{"compound": "bare Cu(111)", "system": "reaction [C5H4N]* + Ru(PhEt)(Et-chd) → [C5H4N]Ru(PhEt)* + Et-chd (Ru(PhEt)(Et-chd) = (1-ethyl-1,4-cyclohexadiene)(ethylbenzene)ruthenium) at a full inhibitor layer of pyridine (bound by pyridine → C5H4N* + ½ H2; 4.7 per nm²), less one molecule per cell,, 1.48 nm² cell", "method": "optB88-vdW//r2SCAN+rVV10", "remark": "not checked against measurements; from a constrained structure, not a true saddle", "transition-state energy relative to the separated reactants [eV]": 1.67, "activation energy from the adsorbed state [eV]": 2.83}
{"compound": "clean (0001) facet of Ru", "system": "reaction Hf(NMe2)4 → C8H23HfN4* + H* (by C-H scission; Hf(NMe2)4 = tetrakis(dimethylamido)hafnium) at a full inhibitor layer of p-toluidine (bound by toluidine → C7H8N* + ½ H2; 1.9 per nm²), less one molecule per cell,, simulation cell cross-section 1.57 nm²", "method": "r2SCAN+rVV10", "remark": "not checked against measurements", "transition-state energy relative to the separated reactants [eV]": -2.12, "activation energy from the adsorbed state [eV]": 0.29, "ΔETS, inhibited minus uninhibited surface, each at its best site [eV]": 1.45, "reaction energy before product desorption, relative to the separated reactants [eV]": -2.92}
{"compound": "bare W(110)", "system": "reaction W(CO)6 → W(CO)5* + CO* at a full inhibitor layer of butanethiol (bound by BuSH → C4H9S* + ½ H2; 6.1 per nm²), 1.48 nm² cell", "method": "r2SCAN+rVV10", "remark": "not checked against measurements; other bonds change too; the inhibitors move aside, over an unknown barrier; the top may be a constrained point on the way into the layer", "transition-state energy relative to the separated reactants [eV]": 5.06, "ΔETS, inhibited minus uninhibited surface, each at its best site [eV]": 10.50}
{"compound": "bare (100) face of TiN", "system": "reaction [C4H9S]* + AlHMe2 → Me* + [C4H9S]AlHMe (AlHMe2 = hydridodimethylaluminium) at a full inhibitor layer of butanethiol (bound by BuSH → C4H9S* + ½ H2; 5.6 per nm²), less one molecule per cell,, simulation cell cross-section 1.78 nm²", "method": "optB88-vdW//r2SCAN+rVV10", "remark": "not checked against measurements; from a constrained structure, not a true saddle; other bonds change too; the products lie above the transition state; the reference layer relaxed to a lower form; the top may be a constrained point on the way into the layer", "transition-state energy relative to the separated reactants [eV]": 0.21}
{"compound": "amorphous SiO2 surface bearing 4.1 OH groups per nm²", "system": "reaction O-H* + NiCp2 → O-Ni(C5H5)* + CpH (NiCp2 = bis(cyclopentadienyl)nickel), simulation cell cross-section 1.45 nm²", "method": "r2SCAN+rVV10", "remark": "this method missed its lab check on barriers; one patch of a glass that a learned potential made; the reference surface relaxed to a lower form; the slab has a lower form", "transition-state energy relative to the separated reactants [eV]": 0.21}
{"compound": "hydroxylated monoclinic HfO2(-111), with 2.3 terminal OH and 2.3 bridging OH per nm²", "system": "reaction [C6H6N]* + Hf(NMe2)4 → NMe2* + [C6H6N]Hf(NMe2)3 (Hf(NMe2)4 = tetrakis(dimethylamido)hafnium) at a full inhibitor layer of aniline (bound by aniline + OH* → C6H6N* + H2O; 4.6 per nm²), 1.31 nm² cell", "method": "r2SCAN+rVV10", "remark": "not checked against measurements; from a constrained structure, not a true saddle", "transition-state energy relative to the separated reactants [eV]": 6.91, "activation energy from the adsorbed state [eV]": 7.55}